Computed values

LAK on r2SCAN geometries run on amorphous mixed oxide of indium, gallium and zinc in the atomic proportions 1:4:1, Ga atom (bonded to 4 O; 3.45 Å from the defect) at interstitial H (charge -1; as a hydroxyl; nearest metals Ga at 2.4 Å, Ga at 2.5 Å, In at 2.5 Å, Ga at 3.3 Å and Ga at 3.5 Å) (remark: such values missed their lab check; a learned potential made the glass; the structure isn't a minimum in HSE06; metals trap two of the electrons, and in HSE06 such forms are almost never as stable as charge +1; includes a lasting rearrangement of the glass) finished: ⁷¹Ga quadrupolar coupling constant C_Q = 7.1 MHz
HSE06 on r2SCAN geometries run on non-crystalline In-Ga oxide of metal composition In:Ga = 1:5, Ga atom (bonded to 4 O; to 5 O without the defect; 2.53 Å from the defect) at an O vacancy (charge +2; the missing O was bonded to 3 Ga; nearest metals Ga at 1.8 Å, Ga at 2.3 Å, Ga at 2.4 Å, Ga at 2.5 Å and In at 3.5 Å) (remark: such values missed their lab check; a learned potential made the glass) finished: ⁷¹Ga quadrupolar coupling constant C_Q = -15.9 MHz
DFT (r2SCAN) run on amorphous Ga-Zn oxide (Ga:Zn = 2:1), Ga atom (bonded to 5 O; 3.90 Å from the defect) at an O vacancy (charge +2; the missing O was bonded to 3 Ga; nearest metals Ga at 2.7 Å, Ga at 2.7 Å, Ga at 3.3 Å, Zn at 3.3 Å and Ga at 3.3 Å) (remark: such values missed their lab check; a learned potential made the glass) finished: ⁷¹Ga quadrupolar coupling constant C_Q = 4.5 MHz, quadrupole asymmetry parameter η = 0.59
HSE06 on r2SCAN geometries run on non-crystalline Ga-Zn oxide of metal composition Ga:Zn = 5:1, Ga atom (bonded to 5 O; 3.22 Å from the defect) at an O vacancy holding one H (charge +1; as H on metal; the missing O was bonded to 2 Ga and 1 Zn; nearest metals Ga at 1.7 Å, Zn at 2.0 Å, Ga at 2.5 Å, Ga at 2.8 Å and Ga at 3.2 Å) (remark: such values missed their lab check; a learned potential made the glass) finished: ⁷¹Ga quadrupolar coupling constant C_Q = 10.4 MHz
HSE06 on r2SCAN geometries run on non-crystalline In-Ga oxide of metal composition In:Ga = 1:2, Ga atom (bonded to 4 O; 3.95 Å from the defect) (the higher in coupling of 2 such) at interstitial H (charge -1; as a hydroxyl; nearest metals Ga at 2.5 Å, In at 2.7 Å, Ga at 3.1 Å, In at 3.2 Å and Ga at 3.2 Å) (remark: such values missed their lab check; a learned potential made the glass; the structure isn't a minimum in HSE06; metals trap two of the electrons, and in HSE06 such forms are almost never as stable as charge +1; includes a lasting rearrangement of the glass) finished: ⁷¹Ga quadrupolar coupling constant C_Q = 19.0 MHz